Computed values

Formula & System & Method & Remark & Shortest bond length Ru-Al [Å] & Longest bond length Ru-Al [Å] & Shortest bond length Ru-Ru [Å] & Longest bond length Ru-Ru [Å] & Bond length Ru-Cl (to the adsorbate) [Å] & Bond length Ru-Al (to the adsorbate) [Å] \\
\hline
pristine RuAl (110) facet & surface Ru atom (bonded to 6 Al and 4 Ru, and to Cl and Al of the adsorbate; 0.1 Å above the adsorbate-free surface's top heavy atom) beside intact adsorbed AlMe2Cl, adsorbed at a surface density of 1.00 × 10¹⁴ per cm² & r2SCAN+rVV10 & at best metastable, as a reacted form is lower & 2.56 & 2.66 & 2.91 & 3.09 & 2.56 & 2.69 \\